Compound & Space group & System & Functional & Result \\
\hline
Hf₂₀Zn₁₉N₄₀(110) surface & Cm & - & DFT-r2SCAN & specific surface energy 1.76 J/m^2 \\
Th₂LiKO₅ & I4/mcm & - & DFT-r2SCAN & ΔHf -3.22 eV/atom \\
Al₃CoNb₂ & Pmna & - & DFT-r2SCAN & B0 165 GPa \\
NaCa3MnMo3O16 & P-4 & - & r²SCAN+rVV10 & average volume per atom 12.8 A^3/atom \\
AgCuIr₂Y₄ & P4/mmm & neutral Ag monovacancy, silver-rich environment & DFT-r2SCAN & E_form 0.25 eV \\
Al₃CuWTa & P6₃mc & - & DFT-r2SCAN & rms electron velocity at the Fermi level 4.85 10⁵ m/s; a-axis plasma frequency 3.27 eV; b-axis plasma energy ħω_p 3.27 eV; intraband plasma frequency for c-axis polarisation 3.20 eV \\
RbLa4Sb3S2 & R3m & - & r²SCAN+rVV10 & ΔHf -1.75 eV/atom \\
MgZn2BeTe4 & I-42m & - & r²SCAN+rVV10 & ΔHf -0.62 eV/atom \\